- Hf2AlN MAX phase, V_N^{0}, 32-atom cell, from the pure elements: SevenNet-0 (machine-learned potential) formation energy 4.05 eV
- Sc5As4Se (Immm), (010) surface, 10.8 Å film: BEEF-vdW work function 4.01 eV
- As1 La1 Pd1 Rh1 Sb1, (100) slab, about 9 Å thick (on the ordered crystal's own axes): rMGGAC density of states within about 0.2 eV of the Fermi level 0.548 states/eV per atom
- Au5Al, (10-10) film, about 13 Å thick ({11-20} on the underlying hexagonal axes): DFT (PBEsol) lattice constant a 4.664 Å, lattice constant b 4.970 Å, mean distance to the nearest neighbour 2.744 Å, height between the outermost atoms 11.30 Å
- tetragonal B1 La1 N1 Rh1(001) slab (P4/nmm), 22.4 Å film: r2SCAN meta-GGA calculated band gap 0.00 eV
- tetragonal Ba1 Cu2 O2 (I41/amd), K_Ba, 1 in 6: r2SCAN meta-GGA lattice constant a 5.755 Å, lattice constant c 9.966 Å, mean distance from the doped site to its 6 nearest neighbours 2.913 Å, change in volume per atom 0.117 %
- monoclinic ordered In0.125Al0.875N (Pm), C_N (site 2 of 8), 1 in 16: HSE06 hybrid DFT (remark: doubtful: it includes the strain energy of another functional's geometry) substitution energy 4.87 eV
- rhombohedral Fe3 Ge3 Mn2 (R-3m): DFT (PBEsol) (remark: doubtful) formation energy -0.15 eV/atom
- tetragonal Au1 In3 Zr4 (P4/mmm): PET-OMAD-S (machine-learned potential) volume 20.6 Å³/atom
- tetragonal ordered Sn0.2Ge0.8(101) slab (I41/a), 9.9 Å film, hydrogen-capped: rMS-RPBEl ionization potential 4.54 eV
- GaAl6P4As3 (Imm2), neutral As-on-Al antisite (next to 1 As and 3 P), 28-atom cell: r2SCAN meta-GGA mean outward shift of the defect site's first shell of neighbours 0.135 Å, largest shift of a host atom 0.143 Å
- triclinic Cd3 Hg2 Se4 Te1 (P1), Al_Hg (next to 2 Se and 2 Te), 1 in 6: r2SCAN meta-GGA substitution energy -0.71 eV